First-principles data

PET-OMAD-S (machine-learned potential) run on Cd2HfZn3 [#123] finished: stiffness matrix element C44 = 35.25 GPa, ν_H = 0.377, longitudinal sound velocity v_l (polycrystalline) = 3.451 km/s, polycrystalline transverse sound velocity = 1.536 km/s, Debye temperature from elastic wave velocities = 199.4 K
HISS run on LiMgIrSn [#216] finished: stiffness matrix element C44 = 87.52 GPa, ν_H = 0.301, longitudinal sound velocity v_l (polycrystalline) = 4.618 km/s, polycrystalline transverse sound velocity = 2.466 km/s, Debye temperature from elastic wave velocities = 325.9 K
MACE-MPA-0 (machine-learned potential) run on Ca3Al4Ga2 [#189] finished: stiffness matrix element C44 = 36.20 GPa, ν_H = 0.246, longitudinal sound velocity v_l (polycrystalline) = 5.280 km/s, polycrystalline transverse sound velocity = 3.065 km/s, Debye temperature from elastic wave velocities = 362.9 K
PET-OMat-S (machine-learned potential) run on Ba4LiZn [#123] finished: stiffness matrix element C44 = 8.45 GPa, ν_H = 0.214, longitudinal sound velocity v_l (polycrystalline) = 2.304 km/s, polycrystalline transverse sound velocity = 1.390 km/s, Debye temperature from elastic wave velocities = 127.4 K